DFT results

In experiments on RhAsS (phase not stated), the band gap is 1.2 eV. When RhAsS (space group No. 198) is calculated with DD-r2SCANH, the calculated band gap is 1.8 eV.